{"formula": "La3In4Ge", "sg": "I4/mcm", "case": "r2SCAN structure", "xc": "PBEsol + Boltzmann transport with a constant mean free path", "remark": "the same calculation in r2SCAN missed its lab check; the mean Hall coefficient's sign depends on the scattering that is assumed", "apparent carrier concentration from the magnitude of the mean Hall coefficient at 295 K [×10²² cm⁻³]": 6.01, "Hall mobility at 295 K normalized to a 1 nm mean free path [cm²/Vs]": 0.342}
{"formula": "reaction 7 Al(CH3)3(g) + TiI4(g) → Al3Ti(s) + 4 AlI(g) + 21 CH3(g)", "xc": "ωB97M(2) with measured sublimation enthalpies and rev-vdW-DF2's formation energy of the solid", "remark": "the same calculation in ωB97M-V missed its lab check", "reaction enthalpy at 298 K [eV]": 41.44}